DFT results

We ran r2SCAN on an ordinary bond between two C atoms close to where SiO₂ meets the polar faces of 4H-SiC (interface model 4) (1.1 Å into the 4H-SiC from interface 1, the Si face, (0001), of 4H-SiC against SiO2, total charge 0, reaction: C-C + H2 → C-H + H-C) (remark: one path at one site in one model; not checked against measurements) and found that its E_TS − E_IS is 3.30 eV, its reverse activation energy is 3.53 eV and its ΔE = E_final − E_initial is -0.23 eV.
When an O vacancy near the interface of amorphous HfO₂ on one-layer MoS₂ (6.1 Å into the amorphous HfO2 from interface 1, total charge +1, reaction: H in the O vacancy → the vacancy + H on a nearby anion) is calculated with HISS (remark: one path at one site in one model; not checked against measurements), the E_TS − E_IS is 3.03 eV, the reverse activation energy is 0.36 eV and the ΔE = E_final − E_initial is 2.67 eV.
When a Si dangling bond (backed by two Si and one O) near the interface of SiO2 on Si0.75Ge0.25(001) strained to Si (0.7 Å into the Si0.75Ge0.25 from interface 2, total charge 0, reaction: Si-H + H′2 → Si-H′ + HH′) is calculated with HSE06 (remark: one path at one site in one model; this method missed its lab check), the E_TS − E_IS is 1.45 eV.
When a dangling-bond center Ga2Al≡As• near the interface between Al₂O₃ and an As-terminated GaAs(001) substrate (1.0 Å into the GaAs from interface 2, the lower As-terminated (001) face of GaAs against Al2O3, total charge 0, reaction: As• + H2O → As-OH + H) is calculated with r2SCAN (remark: one path at one site in one model; the released atom ends up bonded, not free; an end point may not be fully relaxed; more than one step, with one saddle converged; the path dips below its start; the reactants have a lower arrangement; not checked against measurements), the E_TS − E_IS is 1.08 eV.
When a regular Al-O bond near the interface of Al2O3 on As-terminated In0.5Ga0.5As(001) (1.0 Å into the amorphous Al2O3 from interface 1, the upper As-terminated (001) face of In0.5Ga0.5As against Al2O3, total charge 0, reaction: Al-O + HF → Al-F + H-O) is calculated with r2SCAN (remark: one path at one site in one model; the bonds that change differ from those named; not checked against measurements), the E_TS − E_IS is 1.10 eV, the reverse activation energy is 0.83 eV and the ΔE = E_final − E_initial is 0.27 eV.
When a dangling-bond center As2O≡In• near the interface between HfO₂ and an In-terminated InAs(001) substrate (0.3 Å into the InAs from interface 1, the upper cation-terminated (001) face of InAs against HfO2, total charge 0, reaction: In• + HF → In-F + H) is calculated with r2SCAN (remark: one path at one site in one model; the released atom ends up bonded, not free; not checked against measurements), the E_TS − E_IS is 0.40 eV, the reverse activation energy is 0.80 eV and the ΔE = E_final − E_initial is -0.40 eV.
We ran r2SCAN on three-coordinated Si bonded to one Ge, one O and one Si near the interface of HfO₂/SiO₂ on Si₀.₇₅Ge₀.₂₅(001) biaxially strained to Si (0.6 Å into the Si0.75Ge0.25 from interface 1, the upper (001) face of Si0.75Ge0.25 against SiO2, total charge 0, reaction: Si-H → bare Si + H in a nearby bond) (remark: one path at one site in one model; the same calculation in HSE06 missed its lab check) and found that its E_TS − E_IS is 3.12 eV, its reverse activation energy is 0.83 eV and its ΔE = E_final − E_initial is 2.29 eV.
When host Zn-O bond close to the interface of an amorphous Al₂O₃ film on amorphous InGaZn₄O₇ (0.1 Å into the amorphous InGaZn4O7 from interface 2, total charge 0, reaction: Zn-O + H2O → Zn-OH + H-O) is calculated with HSE06 (remark: one path at one site in one model; the bonds that change differ from those named; an end point may not be fully relaxed; more than one step, with one saddle converged; not checked against measurements), the E_TS − E_IS is 1.13 eV.
When an O dangling bond with a single Hf back neighbor near the interface of an amorphous HfO₂ film on monolayer WSe₂ (1.2 Å into the amorphous HfO2 from interface 1, total charge 0, reaction: O-H + H′2 → O-H′ + HH′) is calculated with RPBE (remark: one path at one site in one model; more than one step, with one saddle converged; not checked against measurements), the E_TS − E_IS is 0.92 eV and the reverse activation energy is 0.92 eV.
When an N dangling bond (backed by two Si) near the interface of Si3N4 on Si(001) (0.1 Å into the Si from interface 2, total charge 0, reaction: N• + H2 → N-H + H) is calculated with LC-ωPBE (remark: one path at one site in one model; the released atom ends up bonded, not free; not checked against measurements), the E_TS − E_IS is 0.22 eV.
When a Si dangling bond (backed by three Si) near the interface of HfO2/SiO2 on Si(001) (0.6 Å into the Si from interface 4, the lower (001) face of Si against SiO2, total charge 0, reaction: Si• + HF → Si-F + H) is calculated with HISS (remark: one path at one site in one model; the released atom ends up bonded, not free; the reactants have a lower arrangement; not checked against measurements), the E_TS − E_IS is 1.57 eV and the ΔE = E_final − E_initial is 0.08 eV.
We ran HISS on a regular Hf-O bond near the interface of amorphous HfO2 on amorphous InGa3Zn2O8 (1.7 Å into the amorphous HfO2 from interface 1, total charge 0, reaction: Hf-O + H2 → Hf-H + H-O) (remark: one path at one site in one model; not checked against measurements) and found that its E_TS − E_IS is 1.37 eV, its reverse activation energy is 0.76 eV and its ΔE = E_final − E_initial is 0.61 eV.
When an O vacancy near the interface of amorphous SiO2 on amorphous InGaZnO4 (6.4 Å into the amorphous InGaZnO4 from interface 1, total charge 0, reaction: the O vacancy + H2 → 2 H on its cations) is calculated with HISS (remark: one path at one site in one model; the reactants have a lower arrangement; not checked against measurements), the E_TS − E_IS is 0.25 eV and the ΔE = E_final − E_initial is -1.30 eV.
We ran HISS on an O vacancy near the interface of amorphous HfO2 on amorphous Al2O3 (5.5 Å into the amorphous HfO2 from interface 1, total charge +1, reaction: H in the O vacancy → the vacancy + H on a nearby anion) (remark: one path at one site in one model; not checked against measurements) and found that its E_TS − E_IS is 3.29 eV, its reverse activation energy is 1.14 eV and its ΔE = E_final − E_initial is 2.15 eV.
We ran HSE06 on a regular O atom near the interface of amorphous Al2O3 on amorphous In3GaZn2O8 (0.4 Å into the amorphous Al2O3 from interface 2, total charge +1, reaction: O-H → H on another O, sought towards the channel's middle) (remark: one path at one site in one model; not checked against measurements) and found that its E_TS − E_IS is 0.59 eV, its reverse activation energy is 1.11 eV and its ΔE = E_final − E_initial is -0.52 eV.
When a Si dangling bond (backed by two O and one Ge) near the interface of SiO2 on Ge(001) (1.1 Å into the amorphous SiO2 from interface 2, total charge +1, reaction: Si-H + H on an anion → bare Si + H2) is calculated with HSE06 (remark: one path at one site in one model; the bonds that change differ from those named; the reactants have a lower arrangement; this method missed its lab check), the E_TS − E_IS is 0.65 eV and the ΔE = E_final − E_initial is -0.59 eV.